First-principles data

formula & functional & remark & kAF (T = 300 K) [W/(m·K)] & thermal diffusivity at room temperature [mm²/s] \\
\hline
glassy Hf₀.₅₆Ta₀.₂₇Al₀.₁₇O₂.₀₅ & r²SCAN+rVV10 & a learned potential made the glass; this method failed its lab check; its conductivities tend to be low & 0.768 & 0.312 \\
glassy Ge₀.₂₁Te₀.₅₁Se₀.₂₈ & r²SCAN+rVV10 & a learned potential made the glass; this method failed its lab check; its conductivities tend to be low & 0.124 & 0.106 \\
glassy Ge₀.₂₈Sb₀.₁₉Te₀.₂₆Se₀.₂₇ & r²SCAN+rVV10 & a learned potential made the glass; this method failed its lab check; its conductivities tend to be low & 0.162 & 0.124 \\
glassy SiYAlOxNy (Si:Y:Al = 49:30:21, O:N = 82:18) & r²SCAN+rVV10 & a learned potential made the glass; this method failed its lab check; its conductivities tend to be low & 0.867 & 0.409 \\
glassy SiAlCaOxNy (Si:Al:Ca = 68:18:14, O:N = 75:25) & r²SCAN+rVV10 & a learned potential made the glass; this method failed its lab check; its conductivities tend to be low & 1.04 & 0.511 \\
glassy Al₀.₅₉Si₀.₂₂La₀.₁₉O₁.₆₁ & r²SCAN+rVV10 & a learned potential made the glass; this method failed its lab check; its conductivities tend to be low & 0.915 & 0.431 \\
glassy Zn₀.₅₃Sn₀.₃₈Ga₀.₀₉O₁.₄₂₅ & r²SCAN+rVV10 & a learned potential made the glass; this method failed its lab check; its conductivities tend to be low & 0.812 & 0.310 \\
glassy Y₀.₅₁Zr₀.₂₉Lu₀.₁₂Ti₀.₀₈O₁.₆₈₅ & r²SCAN+rVV10 & a learned potential made the glass; this method failed its lab check; its conductivities tend to be low & 0.908 & 0.376 \\